| Formula | Symmetry | Theory | Remark | Formation energy per atom [eV atom⁻¹] |
|---|---|---|---|---|
| ZnSnO3 | C2/m, No. 12 | PBE | doubtful: it includes the strain energy of another functional's geometry | -1.4 |
| ordered GaTe0.5Se0.5 | R3m, No. 160 | MACE-MPA-0+D3(BJ) (machine-learned potential) | - | -0.4 |